DFT results

When tricarbonyl(2,3-dimethylbutadiene)ruthenium adsorbed on a full inhibitor layer of butylphosphonic acid (bound by BuPO3H2 + OH* → PC4H10O3* + H2O; 3.4 per nm²), less one molecule per cell, on amorphous SiO2 with 4.1 OH per nm² (1.45 nm² cell) is calculated with transition-state theory on ωB97M-V//r²SCAN+rVV10 (remark: not checked against measurements; one patch of a glass that a learned potential made; the slab has a lower form; with estimated vibrations), the molecular desorption activation energy from the local Arrhenius slope at 250 °C is 0.82 eV, the base-10 logarithm of the rate constant for desorption of the intact molecule in s⁻¹ at 150 °C is 8.7, the base-10 logarithm of the rate constant for desorption of the intact molecule in s⁻¹ at 250 °C is 10.6 and the base-10 logarithm of the rate constant for desorption of the intact molecule in s⁻¹ at 350 °C is 11.8.